Calculations on VReS2Te2 in P-6m2 with r2SCAN+rVV10 yield a density of states within about 0.2 eV of the Fermi level of 0.519 states/eV per atom. With rev-vdW-DF2, we obtain for Ge2Ni2O5 in P-3m1 a density of states within about 0.2 eV of the Fermi level of 0.726 states/eV per atom, a spin polarisation near the Fermi level of -28.80 % and a largest spin moment on one atom of 0.878 μB. With DFT-PBE, we obtain for Sn3Al in P4/mmm (at the lattice parameters of In3Al) a density of states within about 0.2 eV of the Fermi level of 0.561 states/eV per atom. With DFT-PBEsol, we obtain for Sn2SbVO6 in Pmm2 a density of states within about 0.2 eV of the Fermi level of 0.239 states/eV per atom, a spin polarisation near the Fermi level of 56.91 % and a largest spin moment on one atom of 0.718 μB. Calculations on Y3GaP4 in Pm-3m (at the lattice parameters of Y3InP4) with DFT (r2SCAN) (remark: doubtful) yield a density of states within about 0.2 eV of the Fermi level of 0.235 states/eV per atom. Calculations on WN in P63mc (-3.6% biaxial strain in the (0001) plane) with DFT-PBEsol yield a density of states within about 0.2 eV of the Fermi level of 0.580 states/eV per atom, a mean Fermi velocity of 4.491 10⁵ m/s, an energy relative to the unstrained cell of 49.13 meV/atom and a mean in-plane stress, positive in tension of -20.43 GPa. With DFT (LDA), we obtain for RuCo2Si6 in P-3m1 (biaxially strained by +2% in the (11-20) plane) a density of states within about 0.2 eV of the Fermi level of 0.373 states/eV per atom and a mean in-plane stress, positive in tension of 5.087 GPa. Calculations on NbTi in Cmmm (at the lattice parameters of NbMn) with DFT-PBE yield a density of states within about 0.2 eV of the Fermi level of 1.282 states/eV per atom and a mean Fermi velocity of 4.465 10⁵ m/s. With PBE+D3(BJ), we obtain for 3C-Ag (external pressure of 4.5 GPa) a density of states within about 0.2 eV of the Fermi level of 0.257 states/eV per atom, a mean Fermi velocity of 14.37 10⁵ m/s, a Drude plasma energy (mean over directions) of 9.349 eV and a resistivity times mean free path, ρλ (mean over directions) of 8.207 10⁻¹⁶ Ω m². Experimentally, Ag (Fm-3m) at ambient pressure has a plasma energy of 8.81 eV. Calculations on InFeNP in Pmm2 ((001) plane strained biaxially by +3%, remaining dimensions unchanged) with rev-vdW-DF2 yield a density of states within about 0.2 eV of the Fermi level of 0.602 states/eV per atom and a mean Fermi velocity of 3.336 10⁵ m/s. Calculations on hcp Pt in P63/mmc with DFT-PBEsol yield a density of states within about 0.2 eV of the Fermi level of 1.715 states/eV per atom and a mean Fermi velocity of 3.548 10⁵ m/s. Calculations on WCoNiSi6 in P3m1 (at 2.5 GPa) with DFT-PBE yield a density of states within about 0.2 eV of the Fermi level of 0.275 states/eV per atom.